1. monoclinic RaSc8As4Se6 (P2/m): DFT (r2SCAN) total magnetic moment per atom 0.00 μ_B/atom
2. hexagonal Li2In (P6/mmm): DFT (r2SCAN) total magnetic moment per atom 0.00 μ_B/atom
3. triclinic Hf3Ni7 (P-1): DFT (r2SCAN) total magnetic moment per atom 0.00 μ_B/atom
4. monoclinic Li47MoO24 (Pm): DFT (r2SCAN) (remark: the magnetic order is undecided) total magnetic moment per atom 0.04 μ_B/atom
5. monoclinic Lu3ScCr6O24 (C2): DFT (r2SCAN) total magnetic moment per atom 0.00 μ_B/atom
6. tetragonal PtTi4O10 (I41/a): r2SCAN+U total magnetic moment per atom 0.00 μ_B/atom
7. monoclinic K2CuSc5Ta2W6O32 (P2): DFT (r2SCAN) total magnetic moment per atom 0.00 μ_B/atom
8. trigonal LiB3N (P-3m1): DFT (r2SCAN) total magnetic moment per atom 0.00 μ_B/atom